Simulation summary

At the PET-MAD-S 1.6 (machine-learned potential) level, LaLu2Co2B2O3 [I4/mmm] shows an incompressibility of 139 GPa.

At the vdW-DF2 level, monoclinic LiPS [P21/m, monoclinic] shows an incompressibility of 31 GPa.

According to MACE-MPA-0 (machine-learned potential), cubic Cs2KIrO6 [Fm-3m, cubic] has an incompressibility of 34 GPa.

At the SevenNet-0 (machine-learned potential) level, trigonal Ni7AuSn8 [P-3m1, trigonal] shows an incompressibility of 100 GPa.